Computed values

r2SCAN meta-GGA predicts that a neutral Ti vacancy in ZnTi3O [Cmcm] (8f position, fractional coordinates 0, 0.37, 0.04, titanium-rich environment) has a defect formation energy of 2.27 eV. r2SCAN meta-GGA gives a neutral Cu vacancy in CdCu2O4 [I4_1/a] (in the copper-rich limit) a defect formation energy of 4.59 eV. r2SCAN meta-GGA gives a neutral Ni vacancy in InNi2La [Pmma] (2e site (0.25, 0, 0.89), under Ni-rich conditions) a defect formation energy of 0.50 eV. r2SCAN meta-GGA predicts that a neutral Ir vacancy in Heusler GaMnIr2 (in the iridium-rich limit) has a defect formation energy of 0.47 eV. r2SCAN meta-GGA gives a neutral Se vacancy in wurtz-stannite MgCu2SiSe4 (Wyckoff position 2a at (0, 0.7, 0.34), Se-rich limit) a defect formation energy of 2.91 eV. r2SCAN meta-GGA gives a neutral Ru vacancy in Ru4Nb5Si4 [I4/m] (in the ruthenium-rich limit) a defect formation energy of 2.30 eV. r2SCAN meta-GGA predicts that a neutral Ga vacancy in Ba2CuGa3Al4 [P-4m2] (site 1b at 0.5 0.5 0, Ga-rich) has a defect formation energy of 1.37 eV. r2SCAN meta-GGA gives a neutral Fe vacancy in FeHoC2 [Amm2] (in the iron-rich limit) a defect formation energy of 1.14 eV. r2SCAN meta-GGA predicts that a neutral As vacancy in Al4CdAs4S [R3m] (Wyckoff position 3a at (0, 0, 0.95), As-rich limit) (remark: ends as Cd on As's site beside a vacancy of Cd) has a defect formation energy of 3.95 eV. r2SCAN+U predicts that a neutral Ni vacancy in perovskite KNiF3 [Pm-3m] (Ni-rich) has a defect formation energy of 6.89 eV. r2SCAN meta-GGA predicts that a neutral Y vacancy in monoclinic Y2O3 (4i site at (0.14, 0, 0.49), Y-rich conditions) has a defect formation energy of 13.10 eV. r2SCAN meta-GGA predicts that a neutral C vacancy in MgCN2 [R-3m] (in the carbon-rich limit) has a defect formation energy of 3.75 eV. r2SCAN meta-GGA gives a neutral Nb vacancy in Nb3B3C [Cmcm] (Wyckoff position 4c at (0, 0.05, 0.25), Nb-rich limit) a defect formation energy of 3.28 eV. r2SCAN+rVV10 gives a neutral Pt vacancy in PtAc4Se3 [Cmmm] (in the platinum-rich limit) a defect formation energy of 2.89 eV. r2SCAN meta-GGA predicts that a neutral H vacancy in Sr2Cu(HSeO3)2(SeO3)2 [P-1] (H-rich) has a defect formation energy of 2.49 eV. r2SCAN meta-GGA gives a neutral B vacancy in AlB2 [P6/mmm] (in the boron-rich limit) a defect formation energy of 1.55 eV. r2SCAN+rVV10 gives a neutral S vacancy in MnPS3 [C2/m] (8j site at (0.24, 0.34, 0.25), S-rich conditions) a defect formation energy of 1.46 eV. r2SCAN meta-GGA predicts that a neutral Si vacancy in Gd2SiO5 [C2/c] (in the silicon-rich limit) has a defect formation energy of 13.15 eV. r2SCAN+rVV10 predicts that a neutral Sb vacancy in In2SbAs [P-4m2] (in the antimony-rich limit) has a defect formation energy of 2.22 eV. r2SCAN meta-GGA predicts that a neutral Zr vacancy in TiZrPb2O6 [I4mm] (in the zirconium-rich limit) has a defect formation energy of 12.54 eV. r2SCAN meta-GGA predicts that a neutral Sr vacancy in Mg3SrSiN4 [I4_1/a] (in the strontium-rich limit) has a defect formation energy of 5.27 eV. r2SCAN meta-GGA gives a neutral Sc vacancy in Sc4Pd3Ga [R-3m] (site 6c at 0 0 0.37, Sc-rich) a defect formation energy of 1.87 eV. r2SCAN meta-GGA predicts that a neutral Cu vacancy in zeta-Cu10Sb3 (Wyck. 6h, x/a = 0.17, y/b = 0.05, z/c = 0.25, Cu-rich chemical potentials) has a defect formation energy of -0.27 eV. r2SCAN meta-GGA predicts that a neutral Li vacancy in Li2KAs [Pmmn] (in the lithium-rich limit) has a defect formation energy of 1.63 eV.